crystal & system & theory & average distance between the defect O and its 2 neighbouring Si atoms in a supercell of 64 lattice sites sampled at a single k-point [angstrom] & total magnetic moment (spin contribution) [μ_B] \\
\hline
diamond cubic Si & As$_\text{Si}$-O$_\text{i}$, charge +1, Cs symmetry & DFT (r2SCAN) & 1.614 & 0 \\